Ti5ZnAl4 (P4/mmm) by DFT (r2SCAN) -> cell volume per atom 16.0 Å3/atom
monoclinic Ba8Mn3N8 (C2/m) by DFT (r2SCAN) -> J_s 0.010 T, spin polarization ratio at the Fermi level -78 %
monoclinic SmSbO4 (P21/c) by DFT (r2SCAN) -> electron effective mass 0.55 m₀
C3H5KN4O3S (P21/c) by r2SCAN+rVV10 -> calculated bandgap energy 4.53 eV
monoclinic Ba2CuMo2F14 (C2/c) by r2SCAN+U shifted to the HSE06 gap -> calculated offset of the absorption onset above the band gap 0.14 eV, threshold energy for direct absorption of 10 per micrometer 2.83 eV, 589 nm absorption coefficient due to k-conserving transitions 0.00 per μm, ideal solar cell efficiency for a 0.5 μm thick absorber with direct absorption only 7.2 %
rhombohedral HfTiZn17 (R3m) by DFT (r2SCAN) -> elastic constant C11 190 GPa, elastic constant C12 69.2 GPa, elastic constant C13 57.6 GPa, elastic constant C33 194 GPa, elastic constant C44 63.5 GPa, elastic constant C14 -2.2 GPa
orthorhombic ZrRhCu (Imm2) by DFT (r2SCAN) -> volume-normalized absorption cross section of a small nanosphere in water (400–700 nm) 9.4 μm²/μm³, volume-normalized absorption cross section of a small nanosphere in water (700–1350 nm) 5.9 μm²/μm³
monoclinic Ac3AuO6 (P2/m) by r2SCAN shifted to the HSE06 gap -> refractive index at 589 nm in a direction 42° from the a axis 2.00, n(589 nm) at 28° from c 2.21, refractive index n_b at 589 nm 2.23
tetragonal ZrPt5Zn4 (P4/mmm) by DFT (r2SCAN) -> Zr 4d projected DOS at the Fermi level (states/eV per Zr atom) 0.78, Pt 5d projected DOS at the Fermi level (states/eV per Pt atom) 0.32, Zn 3d projected DOS at the Fermi level (states/eV per Zn atom) 0.007
triclinic La6OsCl10 (P-1) by r2SCAN+rVV10 -> bulk modulus divided by modulus of rigidity 1.79, compressional wave velocity 3.17 km/s, shear wave velocity 1.79 km/s, average speed of sound 1.99 km/s, Debye temp. 192 K, minimum lattice thermal conductivity κ_min 0.39 W m-1 K-1
NaZnO (C2/m) by DFT (r2SCAN) -> effective mass of holes in the c direction 0.38 m₀, effective hole mass parallel to b 0.68 m₀
trigonal Li14Cr2N8H (P-3) by hybrid DFT (HSE06) -> calculated minimum direct band gap 0.79 eV
cubic Ca2ZnGa (Fm-3m) by DFT (r2SCAN) -> unscreened Drude plasma frequency ħω_p 5.50 eV, ħω of the lowest plasmon 11.28 eV, Q_LSP (−ε′/ε″) at 633 nm 0.50, solar absorptivity of the opaque material 34 %, VLT (10 nm film) 35 %, average interband contribution to Im(ε) in the 800–2500 nm range 17
K2PbZr3O8 (R3m) by DFT (r2SCAN) -> average net Bader charge per K atom 0.85 e, average net Bader charge per Pb atom 1.27 e, average net Bader charge per Zr atom 2.62 e, average net Bader charge per O atom -1.35 e
rhombohedral Ru4Al3Si (R-3m) by DFT (r2SCAN) -> reflectivity (450 nm) 37 %, reflectivity (550 nm) 24 %, reflectivity (633 nm) 28 %, reflectivity (650 nm) 38 %
tetragonal Cu5Si (P4/mmm) by DFT (r2SCAN) -> cell volume per atom 11.7 Å3/atom